First-principles data

ordered Mg$_{0.5}$Hg$_{0.25}$Zn$_{0.25}$Te (Pm)
functional: GLLB-SC
hole eff. mass (directional harmonic avg.): 0.219 mₑ

VPd6Au2 (C2/m)
functional: DFT-PBEsol
mean atomic volume: 14.8 Å3/atom